Computed values

Measurements on GeTe (R3m) find a highest zone-centre phonon of 122 cm⁻¹ (rhombohedral, A1 mode, Raman). PET-OMAD-S (machine-learned potential) predicts that α-GeTe (R3m) (remark: without LO-TO splitting) has a highest zone-center phonon frequency of 108 cm⁻¹.
PBEsol predicts that niobium monoarsenide (I4_1md, No. 109) has a shear modulus (Hill average) of 95.37 GPa, a Young's modulus (Hill average) of 242.6 GPa, an elastic constant C11 of 290.8 GPa, an elastic constant C12 of 154.8 GPa, an elastic constant C13 of 122.1 GPa and an elastic constant C33 of 235.3 GPa.
r²SCAN predicts that ordered Zr0.25Ti0.25Hf0.5N (I-4m2, No. 119) has a formation energy of -1.89 eV per atom.
PBEsol predicts that LiKTe (P4/nmm, No. 129) (at 4 GPa) (remark: without LO-TO splitting) has a highest zone-center phonon frequency of 380 cm⁻¹.